compound & space group & system & theory & remark & result \\
\hline
bare W(110) & - & MoCl5 adsorbed on a full inhibitor layer of hexafluoroacetylacetone (enol) (bound by Hhfac → C5HO2F6* + ½ H2; 2.0 per nm²), less one molecule per cell,, 1.48 nm² cell, gas at 10 Pa & transition-state theory on optB88-vdW//r2SCAN+rVV10 & not checked against measurements; with estimated vibrations & log10(θ) at adsorption-desorption equilibrium for the intact molecule, 400 °C, reactions ignored 0.0 \\
CH3C(C)O(a) → CH3CC(a) + O(a) on the Cu(111) facet & - & - & harmonic transition-state theory on r2SCAN+rVV10//rev-vdW-DF2 & the same calculation in rev-vdW-DF2 missed its lab check on barriers & log10 of the rate constant of the forward reaction in s⁻¹ at 200 °C 1.7; log10 of the rate constant of the forward reaction in s⁻¹ at 300 °C 3.6; log10 of the rate constant of the forward reaction in s⁻¹ at 400 °C 5.0; log10 of the reverse rate constant in s⁻¹ at 300 °C, per site at unit coverages 3.6 \\
single Ru adatom on Ru(0001) at an C coverage of 0.25 ML & - & - & r2SCAN+rVV10 & the added element's arrangement is assumed & shortest distance to an C atom at the transition state of the lowest-barrier hop 1.95 Å; height above the topmost atom of the clean surface at the saddle point of the lowest-barrier hop 0.93 Å; net atomic charge from Bader analysis at the saddle of the easiest hop 0.38 e; absolute Hirshfeld spin moment of the adatom at the saddle point of the easiest hop 1.55 μ_B \\
InGaZnO4 (amorphous, quench rate = 3 K/ps) & - & 24 Ga atoms, quenched, defect-free, sample ID 5 & HSE06 on r2SCAN geometries & such values missed their lab check; a learned potential made the glass & mean absolute ⁷¹Ga quadrupolar coupling constant C_Q over all sites 16.2 MHz; ⟨abs(C_Q)⟩ of ⁷¹Ga over the 19 sites with 4 Ga–O bonds each 17.0 MHz; ⟨abs(C_Q)⟩ of ⁷¹Ga over the 4 sites with 5 Ga–O bonds each 14.8 MHz \\
substrate-free ZrO2 film with a thickness of 8 cation layers, cut parallel to the (011) plane of the polar Pca21 crystal & - & polar axis [001], replacements of 3 O by 2 N, 1 per side per 38 Å² cell & HSE06 on r2SCAN+rVV10 geometries & not checked against measurements; it may have no barrier to the lower form; only metastable & vacuum level of the positively polarized surface relative to the negatively polarized surface -1.05 eV \\
a-SiO2 surface covered with fluorine at 4.1 atoms/nm² & - & reaction F* + HfCl4 → Cl* + HfFCl3, 1.45 nm² periodic slab, gas held at 10 Pa & transition-state theory on optB88-vdW//r2SCAN+rVV10 & r2SCAN+rVV10 missed its lab check on sticking probabilities; an unconfirmed saddle; one patch of a glass that a learned potential made; the slab has a lower form; with estimated vibrations & activation energy of the reaction from the adsorbed state, from the local Arrhenius slope at 250 °C 1.00 eV; base-10 logarithm of the unimolecular rate constant from the adsorbed state in s⁻¹ at 250 °C 2.6; log10 of the rate constant of the reverse reaction in s⁻¹ at 250 °C 7.5; lg of the reactive collision probability at the surface at 250 °C -8.0 \\
water attack on the SiN_x model cluster Si(OH)3-NH2 in the aqueous phase with rupture of the Si–N bond & - & in neat water with 2 additional explicit waters, associative route & ωB97M-V/SMD//B3LYP-D4 & this method missed its lab check; the change with temperature is unreliable; ωB97M-V's Si-N barriers are far below those from measured etch rates & Gibbs free energy barrier at 80 °C (largest rise from the reactants or any preceding minimum) 70.5 kJ/mol; log10 of the pseudo-first-order Eyring rate constant per bond in s⁻¹ at 80 °C in pure water 2.4; Gibbs free energy barrier at 160 °C (largest rise from the reactants or any preceding minimum) 85.6 kJ/mol; log10 of the pseudo-first-order Eyring rate constant per bond in s⁻¹ at 160 °C in pure water 2.6 \\
bare TiN(100) versus amorphous SiO2 with 4.1 OH per nm² & - & initial uptake of bis(ethylbenzene)molybdenum after the inhibitor bis(dimethylamino)dimethylsilane (100 Pa; a layer with a one-molecule gap in each cell wherever it stays), precursor at 10 Pa & transition-state theory on rev-vdW-DF2//r2SCAN+rVV10 (no better than guessing on published processes) & this method missed its lab check on sticking probabilities; first steps on ideal surfaces, not a film's selectivity; one patch of a glass that a learned potential made; the slab has a lower form; this approach missed its lab check on selectivity; uptake on SiO2 is rough; uptake on TiN(100) is rough & log₁₀(r(TiN(100))/r(SiO2)), T = 150 °C 20.3; log₁₀(r(TiN(100))/r(SiO2)), T = 250 °C 16.4 \\
F in place of one N atom 2.4 Å below the N-terminated ε-TaN(10-11) surface & - & - & rev-vdW-DF2 & this method missed its lab check on pure metals; magnetic, but relaxed without spin; metastable, as the impurity lies over 1 eV lower away from the site & substitution energy (F taken from gaseous HF minus ½ H2, N returned to gaseous NH3 minus 3/2 H2) 3.36 eV; ΔE_seg (this site minus the equivalent site at 4.8 Å depth) -0.33 eV \\
InAs & F-43m & B on In's site at the intrinsic stacking fault on (111), charge 0 & PBEsol on rescaled r2SCAN geometries (VASP) & not checked against measurements & segregation energy at the site closest to the fault plane (negative = bound) 0.024 eV; minimum segregation energy among sites near the fault, negative if attractive -0.020 eV \\
hydroxylated monoclinic HfO2(-111), with 2.3 terminal OH and 2.3 bridging OH per nm² & - & reaction O-H* + Hf(NMe2)4 → O-Hf(NMe2)3* + HNMe2 (first ligand exchange), 1.31 nm² cell & rev-vdW-DF2//r2SCAN+rVV10 & not checked against measurements & ΔE_ads before reaction (negative if bound) -2.40 eV; energy of the separated products relative to the separated reactants -2.95 eV; product-complex energy relative to the separated reactants (products adsorbed, not yet desorbed) -2.71 eV \\
isolated neutral Mg–Ni atom pair & - & lowest electronic state found, head-on collision, vs. center-of-mass energy & scalar-relativistic MP2 & not checked against measurements & minimum approach distance at an energy of 100 eV 0.868 Å; minimum approach distance at an energy of 300 eV 0.648 Å; minimum approach distance at an energy of 1000 eV 0.4344 Å; minimum approach distance at an energy of 3000 eV 0.2875 Å \\
clean Si(001)-(2×1) surface & - & reaction SiH2I2(g) → SiH2I* + I* (dissociative adsorption; the two halves go to neighbouring atoms of two dimers in one row) at whichever two nearby dimer atoms give the lowest path (bare Si and bare Si), surface cell area 2.36 nm² & r2SCAN+rVV10 & - & zero-point energy correction to the activation energy from the adsorbed state -0.01 eV; ZPE correction to the apparent activation barrier, measured from the separated reactants 0.00 eV; ΔZPE_ads before reaction 0.01 eV \\
wurtzite AlN & P63mc & H on N's site, charge +2 & HSE06 & - & hydrogen–aluminum distance for the 3 closest aluminum neighbors 2.02 Å; H–Al bond-stretching stiffness for each of the 3 Al atoms closest to H -0.7 eV/Å²; separation between hydrogen and its 4th closest neighboring aluminum atom 2.61 Å; H–Al stretching force constant for the 4th nearest Al atom -1.0 eV/Å² \\
gas-phase reaction Ru(EtCp)2 + SiH(NH2)3 → RuH(EtCp) + Si(NH2)3(cyclo[C(CH2CH3)CHCHCHCH]) & - & second reactant: a molecular model of a hydride on nitride; surface modeled: silicon nitride & transition-state theory with Eckart tunneling on r2SCAN-D4//ωB97X-D3(BJ) & not checked against measurements; in ωB97M-V at 300 °C it's limited by the products' separation, so only an upper bound; another of the model's groups binds in the highest saddle, which may lie too low & log10 k at 100 °C (high-pressure limit, k in cm³ molecule⁻¹ s⁻¹) -56.7; log10 k at 200 °C (high-pressure limit, k in cm³ molecule⁻¹ s⁻¹) -46.2; log10 k at 300 °C (high-pressure limit, k in cm³ molecule⁻¹ s⁻¹) -39.3; log10 k at 400 °C (high-pressure limit, k in cm³ molecule⁻¹ s⁻¹) -34.5 \\
amorphous multicomponent oxide with In, Ga and Zn cations in a mole ratio of 1:4:1 & - & Ga atom (bonded to 4 O at 1.83 to 1.87 Å) (the highest in coupling of 4 such), quenched, defect-free, sample ID 1 & LAK on r2SCAN geometries & such values missed their lab check; a learned potential made the glass & nuclear quadrupole coupling constant C_Q of ⁷¹Ga 19.6 MHz \\